DFT results

Within PBEsol ΔSCF on r2SCAN+rVV10 geometries, a surface Co atom (bonded to 9 Co, and to C and Al of the adsorbate; 0.1 Å above the adsorbate-free surface's top heavy atom) beside the adsorbed product of the step AlMe* → Al* + Me* (earlier: AlMe3 monomer dissociates at its bond to Me, then the fragment gives Me to the face) on adsorbate-free Co (0001) facet (coverage 1.19 per nm²) (remark: its lab check passed, but had no case like this; its calibration, in a metal, may not carry over; the product may have lower forms; about the mean of a spin-split line) is found to have a Co 2p3/2 BE (vs. EF, one-point calibration to experiment) of 778.15 eV.